Q: What does r2SCAN meta-GGA give for NaSr2Fe2N3 in Cc?
A: The mean distance d_avg of the 5 nearest atoms from the Sr site is 2.727 Å.